First-principles data

crystal & symmetry & system & theory & result \\
\hline
IrAu$_{7}$ & Fm$\bar{3}$m & - & r²SCAN & compression modulus 174 GPa \\
Cu$_{6}$TaNbTe$_{8}$ & P$\bar{4}$m2 & - & r²SCAN+rVV10 & average volume per atom 25.7 Å^3/atom \\
α-bismuth trioxide & P2$_{1}$/c & temperature: 100, grain: 2 & r²SCAN+rVV10 & lattice contribution to the c-axis thermal conductivity at 100 K from Boltzmann transport theory at the r2SCAN level 6.59 W m⁻¹ K⁻¹ \\
Ba2ZnTeO6 & Fm-3m & - & r²SCAN0 & low-frequency dielectric constant 16.8 \\